compound  symmetry  theory  G [GPa]  Young's modulus (Y) [GPa]
Zr2CoNiGeSb  I212121  DFT (r2SCAN)  86  215
Ta5CN4  Amm2, orthorhombic  DFT (r2SCAN)  235  576
Sn3In  P-4m2, tetragonal  DFT (r2SCAN)  13  35
ScTb2Se3  P-3m1, trigonal  DFT (r2SCAN)  37  97
PdMgAs  F-43m, cubic  DFT (LDA)  26  72
ScV(BO3)2  R-3  DFT (r2SCAN)  89  232
AlBeMgAgTe4  I-4, tetragonal  r²SCAN+rVV10  20  53
MnFeNi2B4  Imm2  DFT (r2SCAN)  156  390
lithium tetrabromozincate  Pnma, orthorhombic  r²SCAN+rVV10  7  17
Sr6HoScB6O18  R-3, rhombohedral  DFT (r2SCAN)  47  117
WThN3  Pm-3m, cubic  DFT (r2SCAN)  122  322
NaSn3P3  Pmc21  DFT (r2SCAN)  16  40
Hf3NH2  R-3m, rhombohedral  DFT (PBEsol)  86  222
TaCu2AgTeSe3  Cm, monoclinic  DFT (r2SCAN)  18  45
Lu3Pd8Sb4  Fm-3m  DFT (r2SCAN)  31  87
VSiO9P2  P4/ncc, tetragonal  r²SCAN+U  48  99